CaMnO₃ (calcium manganese oxide) (R3̄)
functional: r²SCAN+U
average volume per atom: 11.5 Å^3/atom